First-principles data

Task: estimate the transition-state theory on ωB97M-V//r²SCAN+rVV10 result for H2 adsorbed on methylated amorphous SiO2 (a model of SiOCH), with 2.8 Si-CH3 and 1.4 OH per nm², carrying the product of Ru(chd)(CO)3 → Ru(chd)(CO)2* + CO (surface cell area 1.45 nm²) (remark: not checked against measurements; one patch of a glass that a learned potential made; the slab may have a lower form).
Answer: Arrhenius parameter Ea of molecular desorption at 250 °C 0.01 eV, log10 k_des (k_des in s⁻¹) for desorption of the intact molecule at 150 °C 12.1, log10 k_des (k_des in s⁻¹) for desorption of the intact molecule at 250 °C 12.2, log10 k_des (k_des in s⁻¹) for desorption of the intact molecule at 350 °C 12.1 and log10 k_des (k_des in s⁻¹) for desorption of the intact molecule at 450 °C 12.1

Q: What does r²SCAN-D4//ωB97X-D3(BJ) give for the gas-phase dissociation SiCl2(PMe3) → SiCl(PMe3) + Cl (remark: not checked against measurements)?
A: The bond cleavage energy at 0 K is 4.13 eV.

Q: What does r²SCAN+rVV10 give for the reaction Ta-O + HF → Ta-F + H-O of one molecule with one Ta-O bond in a-Ta₂O₅ (lowest located in a site search for this bond type) (remark: this method missed its lab check on reaction energies; a learned potential made the glass; the search is unsure in glasses with a metal; the attacked bond doesn't fully break)?
A: The energy of reaction from the separated gas molecule and glass, negative when energetically favored is -1.42 eV.

Task: estimate the hybrid DFT (HSE06) result for Hf on In's site next to interstitial O in InGaZnO4 (P2/m) (Ga and Zn ordered in rows, charge +2, spin 1/2, on the In site with 6 O at a mean 2.19 Å, about Cs symmetry, nucleus: O with 1 O at 1.32 Å, 1 Ga at 2.22 Å and 1 Hf at 2.30 Å, part of the defect and with the most spin).
Answer: smallest-magnitude principal value of the ¹⁷O hyperfine tensor 45.2 MHz, intermediate-magnitude principal value of the ¹⁷O hyperfine tensor 48.4 MHz, ¹⁷O HFC principal value Aii (greatest in magnitude) -227 MHz and core-polarization contribution to the ¹⁷O isotropic hyperfine coupling constant 76.1 MHz